Computed values

* Co₃Cu₂ (space group C2/m), (100)-plane biaxial strain: -0.8%: GGA-PBEsol a 7.834 Å, cell length b 3.469 Å, c 5.516 Å, D_calc 9.351 g/cm3, average nearest-neighbor distance 2.435 Å, min. Co–1NN distance 2.419 Å
* HfMoSe₄ (space group P-6m2), at p = 6 GPa: rev-vdW-DF2 a 3.401 Å, c 12.14 Å, D_calc 8.060 g/cm3, average nearest-neighbor distance 2.583 Å, average distance from the Hf site to its 6 nearest neighbors 2.618 Å